Calculated properties

Crystal & Symmetry & Case & Functional & Electron effective mass [m_e] & experiment \\
\hline
AlGa2N3 & #119 & in the In2AlN3 lattice & PBEsol & 0.11 & - \\
AsGa & - & 2 GPa & RPBE & 0.04 & AsGa (F-43m) at ambient pressure: electron mass 0.0665 m_e (bulk) \\